DFT results

crystal  space group  system  theory  remark  result
4H-SiC  P63mc  interstitial H next to interstitial O  hybrid DFT (HSE06)  -  binding energy Eb (Fermi level at the valence band maximum, energy released on pairing) 1.60 eV; binding energy Eb (Fermi level in the middle of the gap, energy released on pairing) 1.97 eV; binding energy Eb (Fermi level at the conduction band minimum, energy released on pairing) -0.62 eV; binding energy Eb (neutral defects, energy released on pairing) 1.17 eV
Cu2ZnSnSe4  I-42m  Se vacancy, in the growth that favours it most  r2SCAN with HSE06 band edges  -  formation energy (EF = Eg/2) 1.37 eV
m-ZrO2  -  pair made of Sc substituting for Zr and La substituting for Zr (Sc_Zr–La_Zr)  hybrid DFT (HSE06)  the host may rearrange around La_Zr–Sc_Zr(+1); a lower state of La_Zr–Sc_Zr(+1) may be missing; the host may rearrange around La_Zr(+1)  binding energy Eb (La_Zr^{•} + Sc_Zr^{×} ⇌ (La_Zr–Sc_Zr)^{•}, energy released on pairing) 1.73 eV
Tb3Cu3Sb4  I-43d  Cu on Tb's site, in the growth that favours it most  r2SCAN with HSE06 band edges  further charges may be stable  formation energy (EF = Eg/2) 1.48 eV
rock-salt YN  #225  S substituting for N (S_N), defect formation energy minimized over growth conditions  r2SCAN with HSE06 band edges  further charges may be stable  formation energy (EF = Eg/2) -0.14 eV
trigonal Bi4As2Se3  #164  -  r2SCAN+rVV10  -  E_exf 19.2 meV/Å^2; E_exf per atom 32 meV atom⁻¹; monolayer ionization potential 5.75 eV
stannite Cu2HgGeS4  I-42m  Cu on Hg's site, in the growth that favours it most  r2SCAN with HSE06 band edges  -  E_form at the VBM (q = 0) 0.78 eV; E_form at the VBM (q = -1) 0.85 eV
monoclinic CuCdAlTe3  #8  interstitial H (H_i)  r2SCAN+rVV10 with HSE06 band edges  -  (+/-) transition level above the valence band 0.41 eV; (+/-) transition level below the conduction band 1.10 eV